Calculated properties

With DFT (PBEsol), we obtain for SrPd₂Al₂ (I4/mmm, #139) a formation energy of -0.7 eV/atom. Calculations on MnGa₂Sn (P2₁/c, #14) with DFT (r2SCAN) yield a volume of 19 Å³/atom. With HSE06+D3, we obtain for NaSnN (R3m, #160) a highest vibration at Γ, without the longitudinal shift, in HSE06 of 520 cm⁻¹, a share of the strongest infrared line in the strength of all, in HSE06 of 82 %, a strength of the strongest infrared line in HSE06 of 1814 km/mol per formula unit, a strength per volume of all the infrared lines in HSE06 of 44.52 km/mol per Å³ and a frequency of the strongest infrared line in HSE06 of 441 cm⁻¹. With r2SCAN, Reuss's bound at 300 K, we obtain for Ta₄Os₂C (Fd3̄m, #227) a Reuss bulk modulus at 300 K by r2SCAN of 285.5 GPa. With HSE06, on the structure from r2SCANh, of the electrons alone, at long wavelengths, we obtain for Ga₃AlGeTe₄ (P1, #1) a refractive index in HSE06 of 3.055 and a birefringence in HSE06 of 0.033. With DFT (r2SCAN), we obtain for Na₆NiSi₂ (P3̄m1, #164) a bulk modulus of 17 GPa. With ensemble Monte Carlo (on r2SCAN's valleys corrected by HSE06), we obtain for HgCd₂SeS₂ (P3m1, #156) (bands: hse06, direction: fastest, kelvin: 300, field: 100, length: 50) a maximum drift velocity of electrons of 2.17 10⁷ cm/s, a field at which electrons reach 90% of their maximum velocity of 19 kV/cm, a mean velocity of electrons over their first 50 nm at 100 kV/cm of 4.11 10⁷ cm/s and an electron mobility along the field by Monte Carlo of 1300 cm²/(V s). Calculations on Ca₂TiO₄ (Fd3̄m, #227) with hybrid DFT (HSE06) yield a computed band gap of 5.7 eV. Calculations on a (0001) slab of TaSi₂N₄ (R3m, #160) with DFT (r2SCAN) yield a surface energy of 0.0 J/m2. With r2SCAN+rVV10, we obtain for Mg₂SnTe₄ (I4̄, #82) a magnetic moment of 0.0 μB/atom. Calculations on TiNb₃O₆ (P6₃22, #182) with r2SCAN+U with independent particles and r2SCAN+U's gap yield a spread of the onset of absorption between polarisations of 0.41 eV, an electronic permittivity by independent particles of 11.05, an absorption coefficient at 589 nm of 19.62 per μm and a limiting solar efficiency of a film 30 nm thick of 7.9 %. With PBEsol, of the electrons alone, at long wavelengths, we obtain for PbLa₄Ti₄O₁₅ (P3̄c1, #165) a refractive index of 2.557 and a birefringence of 0.161. With r2SCAN+rVV10, we obtain for CsInSb₂As₂ (C2, #5) a magnetic moment of 0.0 μB/atom. Calculations on LiTlPbO₄ (Imma, #74) with derived from strained cells' stresses (r2SCAN) yield a speed of longitudinal sound of 4.1 km/s. Calculations on WIrBe2 (Fm-3m) with SCAN yield a formation energy of -0.1 eV/atom. With DFT (r2SCAN), we obtain for RaBeSiS4 (I-4) a density of 3.96 g/cm³, an energy above competing phases of 8 meV/atom and a cohesive energy of 4.53 eV/atom. Calculations on Y₂Rh₃Cu (R3̄m, #166) (spin-orbit: if heavy) with isotropic Eliashberg theory in r2SCAN yield a superconducting temperature by isotropic Eliashberg theory in r2SCAN, with any correction for spin-orbit coupling of 0.2 K. With r2SCANh, we obtain for delafossite CuAlO₂ (R3̄m, #166) a computed band gap of 3.2 eV. With r2SCAN+rVV10, we obtain for BaAgN (P42/mmc) a density of 6.56 g/cm³, an energy above competing phases of 221 meV/atom, a cohesive energy of 3.69 eV/atom and a states at Fermi level of 0.08 per eV per atom. Calculations on TiMoRe2 (R3m) with DFT (r2SCAN) yield a density of 14.25 g/cm³, a cohesive energy of 6.66 eV/atom and a states at Fermi level of 0.441 per eV per atom. With phonons alone in PBEsol, at 300 K, we obtain for HfZrO (P31m, #157) a mean free path of electrons at 300 K of 6.6 nm. Calculations on a (1 0 1̄) slab of TiNb₄V₃O₁₀ (C2/c, #15) with r2SCAN+U yield a surface energy of 1.8 J/m2. Calculations on UMnC₂ (P4/nmm, #129) with DFT (r2SCAN) yield a formation energy of -0.2 eV/atom. With derived from displacements and Berry phases for the dielectric response (r2SCAN), we obtain for TiTaVO₆ (P4₂nm, #102) a mean frequency of the polar vibrations of 210 cm⁻¹. With Boltzmann equation in PET-MAD, on a structure that the potential relaxed and DFT didn't, we obtain for CdZn₃O₄ (P4̄m2, #115) (temperature: 300) a share of the lattice thermal conductivity that is tunnelling between modes at 300 K by the Boltzmann equation in a learned potential of 3.37 %, a share of the heat-carrying phonons' scattering that is by four-phonon collisions at 300 K by the Boltzmann equation in a learned potential of 9.5 %, a free path beyond which half of the heat is carried at 300 K by the Boltzmann equation in a learned potential of 20.9 nm, a lattice thermal conductivity along a at 300 K by the Boltzmann equation in a learned potential of 13.52 W/(m K), a lattice thermal conductivity along b at 300 K by the Boltzmann equation in a learned potential of 13.52 W/(m K) and a lattice thermal conductivity along c at 300 K by the Boltzmann equation in a learned potential of 4.81 W/(m K). With DFT (r2SCAN), we obtain for a (1 1 3) slab of TiMoSb₃ (P4̄c2, #116) a surface energy of 0.9 J/m2. With r2SCAN+U, we obtain for Cu2V2O7 (P-1) a magnetic moment of 0.0 μB/atom. Calculations on a (101̄4) slab of SnGeTe₂ (R3m, #160) with DFT (r2SCAN) yield a surface energy of 0.3 J/m2. Calculations on the (201) surface of AgNiVO4 (Pnma) with r2SCAN+U yield a surface energy of 0.8 J/m2. Calculations on MgCN₂ (R3̄m, #166) with DFT (r2SCAN) yield a density of 2.46 g/cm³, an energy above competing phases of -317 meV/atom and a cohesive energy of 5.48 eV/atom. Calculations on Hf3Ti (P-6m2) with DFT (r2SCAN) yield a density of 11.55 g/cm³, an energy above competing phases of 40 meV/atom, a cohesive energy of 5.91 eV/atom and a states at Fermi level of 0.70 per eV per atom. With perturbation theory (r2SCAN), we obtain for PdS₂ (P2₁/c, #14) (temperature: 600, bands: hse06, carriers: electrons, doping: 19) an electronic permittivity, as AMSET was given it of 11.6.